Computed values

AgTlSnCl5F [P1, no. 1] | B3PW91 | computed smallest direct gap: 4.089 eV
Au2Cu2In [C2/m, no. 12] | optB88-vdW (remark: doubtful: it includes the strain energy of another functional's geometry) | formation energy: -0.05 eV/atom
BaAlGaTe4 [P-42m, no. 111] | r2SCAN | hole mass (harmonic mean over directions): 0.661 m_e | highest zone-centre vibration of the computed cell: 330.6 cm⁻¹ | energy of mixing from BaAl2Te4 and BaGa2Te4 in the P4/nbm structure: 1.465 meV/atom
TiRhCo2 [I4/mmm, no. 139], under 4.5 GPa | r2SCAN+SOC | density of states within about 0.2 eV of the Fermi level: 1.043 states/eV per atom
Li2ZnBrCl3 [Cm, no. 8] | SG4 | mean electronic relative permittivity: 2.771 | long-wavelength refractive index (mean over directions): 1.665
YSc2AlO6 [R3] | MACE-MPA-0 (machine-learned potential) | volume: 12.7 Å³/atom
MoSiC2 [R3m] | LDA | density of states within about 0.2 eV of the Fermi level: 0.395 states/eV per atom | mean Fermi velocity: 3.075 10⁵ m/s
TiHf2NbC4 [Pmm2, no. 25], in the TiTa2NbC4 lattice | HISS | density of states within about 0.2 eV of the Fermi level: 0.145 states/eV per atom